We ran revTPSS on Mn3Pd7 [C2/m, monoclinic] and found that its total magnetic moment per atom is 0.00 Bohr magnetons per atom.
We ran DFT-r2SCAN on KNaS2O7 [P-1, triclinic] and found that its total magnetic moment per atom is 0.00 Bohr magnetons per atom.
We ran DFT-r2SCAN on Ca3Be2Si4 [C2/m] and found that its total magnetic moment per atom is 0.00 Bohr magnetons per atom.
When ScPd5P [P4/mmm, tetragonal] is calculated with DFT-r2SCAN, the total magnetic moment per atom is 0.00 Bohr magnetons per atom.
We ran DFT-r2SCAN on Co3Be5 [Im-3m, cubic] and found that its total magnetic moment per atom is 0.00 Bohr magnetons per atom.
When Ta2ZnC [P6_3/mmc, hexagonal] is calculated with DFT-r2SCAN, the total magnetic moment per atom is 0.00 Bohr magnetons per atom.
We ran DFT-r2SCAN on ZrMoP [P-62m, hexagonal] and found that its total magnetic moment per atom is 0.00 Bohr magnetons per atom.
When In4SnSe4 [Pa-3, cubic] is calculated with DFT-r2SCAN, the total magnetic moment per atom is 0.00 Bohr magnetons per atom.